Computed values

We ran r²SCAN on V3Mo8 (C2/m) and found that its volume is 15 Å³/atom.
When Zr3VMo2Ge4 (Amm2) is calculated with PET-OMat-S (machine-learned potential), the energy of formation is -0.5 eV/atom.
When the (11-20) surface of LaAu2ZnGa2 (P-3m1) (4.4 Å film) is calculated with r2SCAN+D3(BJ)-ATM, the work function is 4.2 eV.
We ran GGA-PBEsol on the (010) face of MoInO4 (Cmmm) (t_film = 6.8 Å) (remark: doubtful: the cell isn't fully relaxed) and found that its surface energy is 0.5 J/m2.